atomic I adsorbed on α-cristobalite SiO2(101) with 4.9 single silanols per nm², adsorbate density 0.61 nm^-2; r2SCAN+rVV10; energy cost of deforming the surface to its adsorbed geometry 0.15 eV; interaction energy between the deformed adsorbate and the deformed surface -0.52 eV; nonlocal vdW term of the adsorption energy -0.11 eV; ΔZPE_ads 0.01 eV
O_i in a-In-Ga-O (In:Ga = 1:2), at a site where it rests at charge 0 as a peroxide ion, with O bonded to Ga at 1.82 Å, and O bonded to Ga at 1.81 Å, Ga at 2.22 Å, Fermi level at the conduction band minimum, against ½O2; DFT (r2SCAN) (remark: a learned potential made the glass; not checked against measurements, and a related check on crystals missed; one site in one model; includes a lasting rearrangement of the glass); energy of formation for charge state -2 -1.55 eV
initially bare wurtzite ZnO(10-10) with 8.9 O/nm² each replaced by 2 F, periodic surface cell, 1.34 nm² in area; rev-vdW-DF2//r2SCAN+rVV10; change in vacuum level on surface modification, aligned to the potential in the slab interior 1.67 eV
SiO2/GaN (polar faces), interstitial H (charge +1; 2.4 Å into the amorphous SiO2 from the interface at the N face (000-1) of GaN; nearest its centre are H at 0.0 Å, O at 1.0 Å and O at 1.4 Å) in a stack; PBEsol on HSE06 geometries (remark: atoms' shifts narrowly missed their lab check; one small model of the interface); O 1s ΔBE due to the defect (initial state, single atom, r = 1.0 Å from the defect centre) 2.71 eV; O 1s ΔBE due to the defect (initial state, single atom, r = 1.4 Å from the defect centre) 1.44 eV; Si 2p ΔBE due to the defect (initial state, single atom, r = 2.2 Å from the defect centre) 1.37 eV; O 1s ΔBE due to the defect (initial state, single atom, r = 2.3 Å from the defect centre) 0.81 eV; Ga 2p ΔBE due to the defect (initial state, single atom, r = 2.4 Å from the defect centre) 1.14 eV; O 1s ΔBE due to the defect (initial state, single atom, r = 2.6 Å from the defect centre) 0.75 eV
gas-phase reaction Ti(NMe2)2 → Ti(NMe2) + NMe2; ωB97M-V//PBE0-D3(BJ) (remark: not checked against measurements; unsure, as CCSD(T) disagrees); bond strength as the dissociation enthalpy at T = 298 K 336.0 kJ/mol; Gibbs free energy change of the reaction at 298 K and 1 bar 284 kJ/mol; Gibbs free energy change of the reaction at 500 K and 1 bar 246 kJ/mol; Gibbs free energy change of the reaction at 700 K and 1 bar 209 kJ/mol
clean Ru(0001), inhibitor layer of acetic acid (bound by AcOH → C2H3O2* + ½ H2), 1.57 nm² of surface per supercell; optB88-vdW//r2SCAN+rVV10 (remark: r2SCAN+rVV10 missed its lab check on layers' densities and losses); number of molecules per unit area at saturation (until sites run out or further molecules gain over 1.2 eV less than the first) 7.6 molecules per nm²
3C-SiC (F-43m) with Ga on 3.12% of the C sites (1.5×10²¹ cm⁻³), periodic array of neutral dopants, at the undoped r2SCAN lattice, no spin-orbit coupling; LAK on r2SCAN geometries (remark: not checked against measurements); doping-induced shift ΔE of the lowest sublevel of the split CB edge for minority-spin electrons -0.179 eV; spectral weight of the lowest level of the split conduction band edge (minority spin) 31 %; minority-spin CB edge shift (doped − undoped), second-lowest split level 0.119 eV; spectral weight of the second-lowest CBM-derived level (minority spin) 65 %
first intermediate in the aqueous cleavage of the Si-Si bond of Si(OH)3-SiH2OH (a cluster model of silicon) by OH⁻, 3 further explicit waters, etchant at 1 mol/L, associative path; at this point: adduct; B3LYP-D4/C-PCM; r(Si–Si_leaving) 2.353 angstrom